Simulation summary

Crystal  Symmetry  Case  Theory  Result
hexagonal IrV3O9  P-6c2, No. 188  -  DFT (r2SCAN)  mass density 3.60 g/cc; energy relative to competing phases 26 meV atom⁻¹; E_coh per atom 5.73 eV per atom
monoclinic Co19Si8B4  C2, No. 5  -  DFT (r2SCAN)  bulk modulus K 236 GPa
cubic EuTiO3 (europium(II) titanate)  Pm-3m, No. 221  -  hybrid DFT (HSE06)  calculated lowest direct bandgap 0.62 eV
Be2Al2O5  C2221  -  hybrid DFT (HSE06)  calculated lowest direct bandgap 8.16 eV; mass density 3.54 g/cc; energy relative to competing phases 149 meV atom⁻¹
orthorhombic Cs2ZnTe2  Ibam, No. 72  -  hybrid DFT (HSE06)  calculated VBM–CBM gap 3.04 eV
Sc8(CN2)3N6  P-31m  -  HSEsol  atomic volume 11.7 Å³ per atom
rhombohedral Sr3As2S6  R3c, No. 161  against: CdTe  G₀W₀@r2SCAN  quasi-particle gap from single-shot GW 3.34 eV
trigonal Ti2SnO6  P-31m, No. 162  -  DD-r2SCANH with spin-orbit coupling  difference between the lowest direct and fundamental band gaps (E_dir − Eg) in DD-r2SCANH 0.48 eV
tetragonal TiNbWPb  I4/mmm, No. 139  -  DFT (r2SCAN)  net magnetization 0.00 μB per atom
tetragonal Mg5Ag9  P4/mmm, No. 123  -  DFT (r2SCAN)  net magnetization 0.00 μB per atom
tetragonal In2Se2S  I41md, No. 109  -  DD-r2SCANH with spin-orbit coupling  difference between the lowest direct and fundamental band gaps (E_dir − Eg) in DD-r2SCANH 0.00 eV
monoclinic Sc4TiTaC5  C2, No. 5  (001) surface plane  DFT (r2SCAN)  surface energy σ 1.93 J/m2
tetragonal Zr2Si2AsTe  P4mm, No. 99  -  DFT (r2SCAN)  mass density 6.23 g/cc; E_coh per atom 5.15 eV per atom; Fermi-level density of states 0.286 per eV per atom
orthorhombic Mo3Al2B12  Cmmm, No. 65  -  DFT (r2SCAN)  atomic volume 9.0 Å³ per atom
rhombohedral YMn2NbO6  R3, No. 146  -  DFT (r2SCAN)  bulk modulus K 156 GPa
tetragonal NdZnAl3  I4mm, No. 107  -  DFT (r2SCAN)  atomic volume 19.6 Å³ per atom